Calculated properties

| Crystal | Symmetry | Case | Method | Remark | Result |
|---|---|---|---|---|---|
| F-terminated amorphous HfO2 (6.7 F nm⁻²) | - | W atom (bonded to 6 F, and to O of the surface) of intact adsorbed WF6, coverage 0.84 per nm² | r²SCAN ΔSCF on r²SCAN+rVV10 geometries | not checked against measurements; one small patch, and a learned potential made the glass; the surface is metastable, as it has a lower form; a bond of the surface opens; less sure, as electrons probably drifted into a level that the hole pulls down; less sure for a transition metal in a compound | ΔE_B(W 4f7/2) relative to W bound to 6 F in WF6(g) -3.03 eV; screening term in ΔE_B(W 4f7/2) relative to W bound to 6 F in WF6(g) -1.93 eV |
| Si (silicon) | Fd-3m | Si-site Se impurity at the 30-degree Shockley partial dislocation, Burgers vector 1/6⟨112⟩, line along ⟨110⟩, glide plane (111), core structure: glide set, with its core atoms paired along the line, one defect per 15.4 Å of line | HSE06 on r²SCAN geometries | the same calculation in r2SCAN missed its lab check | dislocation binding energy for a Fermi level 0.16 eV above the valence band maximum, positive if attractive 0.24 eV; dislocation binding energy for a Fermi level 1.11 eV above the valence band maximum, positive if attractive 1.08 eV |
| freestanding (010)-oriented monoclinic Hf0.5Zr0.5O2 (P21/c) thin film with a thickness of 5 cation layers | - | Hf and Zr in alternate planes, bare | r²SCAN+rVV10 | the same calculation in HSE06 missed its lab check; the k-mesh can miss a band edge | ionisation potential from the bulk valence band maximum averaged over the two faces 8.14 eV |
| gaseous GaClI | - | name: chloroiodogallium | binary-encounter-Bethe (BEB) theory on G0W0 levels//ωB97X-D3(BJ) | not checked against measurements | Maxwellian-averaged ionization rate coefficient at an electron temperature of 2 eV 5.4e-16 m³/s; Maxwellian-averaged ionization rate coefficient at an electron temperature of 3 eV 4e-15 m³/s; Maxwellian-averaged ionization rate coefficient at an electron temperature of 5 eV 2.3e-14 m³/s; Maxwellian-averaged ionization rate coefficient at an electron temperature of 10 eV 1e-13 m³/s |
| amorphous InGaZnO_x (In/Ga/Zn molar ratio 1/3/6) | - | O atom (bonded to 2 Ga and 1 Zn at 1.85 to 1.94 Å), defect-free, quenched sample 5 | r²SCAN with semicore states | such values missed their lab check; a learned potential made the glass | electric quadrupole coupling constant C_Q of the O-17 nucleus -3.80 MHz |
| amorphous In-Ga-Zn oxide (In:Ga:Zn = 5:1:6) | - | nearest metal to an H on metal at interstitial H (charge -1) | LAK on r²SCAN geometries | such values missed their lab check, which had only other elements; a learned potential made the glass; some sites include a lasting rearrangement of the glass; most sites probably have a lower form | site-averaged magnitude of C_Q for ¹¹⁵In (9 sites with In in that position) 205 MHz; min abs(C_Q) for ¹¹⁵In over 9 sites where that atom is In 165 MHz; highest absolute value of C_Q(¹¹⁵In) across 9 sites occupied by indium 252 MHz; 1σ spread in the magnitude of C_Q(¹¹⁵In) across 9 In sites 31 MHz |
| wurtzite ZnO | P63mc | Cu on Zn's site next to S on O's site, charge +2, spin 1/2, about C1 symmetry, nucleus: O with 4 Zn at 1.97 to 2.00 Å, 2.87 Å from the atom with the most spin | DD-PBE0 on HSE06 geometries | - | a_iso(¹⁷O) -2.00 MHz; electron–nuclear dipolar coupling constant T for ¹⁷O (A∥ = A_iso + 2T) -1.58 MHz; nuclear quadrupole coupling constant of ¹⁷O -0.65 MHz; Voronoi atomic spin population ρ 0.007 electrons |
| amorphous InGaZnO_x (In/Ga/Zn molar ratio 10/1/1) | - | In atom (bonded to 6 O; 3.28 Å from the defect) at an O vacancy holding one H (charge +1; as H on metal; the missing O was bonded to 1 In, 1 Ga and 1 Zn; nearest metals Ga at 1.8 Å, Zn at 2.0 Å, In at 2.2 Å, In at 3.3 Å and In at 3.7 Å) | LAK on r²SCAN geometries | such values missed their lab check, which had only other elements; a learned potential made the glass; the structure isn't a minimum in HSE06 | ¹¹⁵In quadrupolar coupling constant C_Q 192 MHz |